Crystal	Space group	Functional	Maximum local moment m_max [μB]	Js [T]	Absolute spin polarisation at the Fermi level [%]	Energy gain of the FM state over the most stable alternative spin configuration [meV per magnetic atom]
Mn6NiZnSn	P3m1	r²SCAN	3.81	0.00	0.0	-103
Co4MnSiB2	I4/mcm	r²SCAN	2.93	0.00	0.0	-14